DFT results

Compound & Space group & System & Method & Frequency below which heat is carried in 100 nm grains (50%) [cm-1] & Frequency below which heat is carried in 100 nm grains (90%) [cm-1] \\
\hline
pyroxene SrCoGe$_2$O$_6$ & - & 600 K & r²SCAN+U & 67 & 231 \\
CuHg$_2$BSe$_4$ & I-4, no. 82 & 300 K & r2SCAN meta-GGA & 33 & 102 \\
CuInSeS & R3m, no. 160 & 300 K & r2SCAN meta-GGA & 47 & 92 \\
Cu2ZnSiSeS3 & Cm & at 600 K & r2SCAN meta-GGA & 47 & 87 \\
BaIn$_2$Te$_2$S$_2$ & Cccm, no. 66 & 300 K & r²SCAN+rVV10 & 39 & 120 \\
Y(SeO$_3$)F & P2$_1$/c, no. 14 & 600 K & r2SCAN meta-GGA & 61 & 325 \\
AuGaS2 & R-3m & at 600 K & r2SCAN meta-GGA & 68 & 199 \\
Sr$_2$MnAs$_2$ & Ibam, no. 72 & 600 K & r²SCAN+rVV10 & 53 & 124 \\
YAsO3 & R3m & at 600 K & r2SCAN meta-GGA & 62 & 143 \\
Ca$_2$BrClF$_2$ & P4mm, no. 99 & 600 K & r²SCAN+rVV10 & 80 & 260 \\
YZnAsO & P4/nmm, no. 129 & 600 K & r2SCAN meta-GGA & 87 & 434 \\
aluminium selenide (Al$_2$Se$_3$) & Cc, no. 9 & 600 K & r²SCAN+rVV10 & 50 & 120 \\
Pd$_2$GeO$_6$ & C2/m, no. 12 & 300 K & r²SCAN+rVV10 & 136 & 261 \\
A-site-ordered spinel LiFeCr$_4$O$_8$ & - & 600 K & r²SCAN+U & 113 & 249 \\
La4O4S3 & Amm2 & at 300 K & r2SCAN meta-GGA & 72 & 310 \\
Co(VO)$_2$(PO$_4$)$_2$ & P2$_1$/c, no. 14 & 600 K & r²SCAN+U & 79 & 608 \\
InAlMoO$_6$ & P4$_2$nm, no. 102 & 600 K & r2SCAN meta-GGA & 96 & 261 \\
SrY$_2$S$_4$ & Pnma, no. 62 & 300 K & r2SCAN meta-GGA & 65 & 160 \\
BiAsO$_3$ & P2$_1$/c, no. 14 & 300 K & r²SCAN+rVV10 & 49 & 191 \\
MnOF & C2/m & at 600 K & r²SCAN+U & 127 & 385 \\
MnNbO$_3$ & P-1, no. 2 & 300 K & r²SCAN+U & 89 & 249 \\
calcium nitride (Ca$_3$N$_2$) & C2/m, no. 12 & 300 K & r2SCAN meta-GGA & 97 & 285 \\
pentalithium aluminate (Li$_5$AlO$_4$) & Pmmn, no. 59 & 600 K & r2SCAN meta-GGA & 125 & 339 \\
SrMn$_2$AsP & I4mm, no. 107 & 600 K & r2SCAN meta-GGA & 66 & 173 \\